First-principles data

- Y3B2 [No. 166]: r2SCAN+D3(BJ) crystal density 4.176 g cm⁻³, average nearest-neighbour interatomic distance 2.572 Å, lattice parameter along the a axis 3.665 Å, lattice constant c 29.57 Å, average nearest-neighbor distance at the 6-coordinate B site 2.629 Å